Simulation summary

1. Ge5Si3C2 [R3m]: PBEsol lattice constant a 3.625 Å, lattice constant c 45.62 Å, density 4.524 g/cm³, mean distance to the nearest neighbour 2.156 Å
2. ordered Cs0.5Rb0.5VAs2 [F-43m]: HSE06 density of states within about 0.2 eV of the Fermi level 0.431 states/eV per atom
3. In3AlAs2Sb2 [Pmm2]: GAM elastic Debye temperature 228.7 K
4. Li3MoO3F3 [R3]: BEEF-vdW formation energy -2.6 eV/atom
5. B5Bi2As2Sb [R3m], biaxial ε∥ = +1%, (0001) plane: r²SCAN lattice constant a 3.689 Å, lattice constant c 44.76 Å, density 7.022 g/cm³, mean distance to the nearest neighbour 2.178 Å, shortest distance from Sb to its first shell of neighbours 2.247 Å, longest distance from Sb to its first shell of neighbours 2.265 Å
6. WV2 [Fd-3m]: LAK calculated band gap 0.0 eV
7. MoNb [Fd-3m]: LDA (remark: doubtful) density of states within about 0.2 eV of the Fermi level 0.657 states/eV per atom, mean Fermi velocity 7.353 10⁵ m/s
8. ZrNb2C2 [R-3m]: r²SCAN formation energy -0.8 eV/atom
9. Cd3Sn3S4Se2 [P3m1]: PET-OMat-S (machine-learned potential) (remark: without LO-TO splitting) highest zone-center phonon 228 cm-1
10. AsP3Te6 [Pm]: r²SCAN+D3(BJ) (remark: doubtful: the cells may differ in a second way, such as a distortion that only some of them made, so their differences needn't come from the stated change) mean distance to the nearest neighbour 2.595 Å, mean distance from As to its 6 nearest neighbours 2.901 Å, mean distance from P to its 6 nearest neighbours 2.874 Å
11. ordered TiSi0.5Ge0.5 [P2/m]: HSE06 elastic Debye temperature 370.3 K
12. Y2Rh4GaB3C2 [Amm2]: PET-MAD-S 1.6 (machine-learned potential) highest zone-centre vibration of the computed cell 1229 cm⁻¹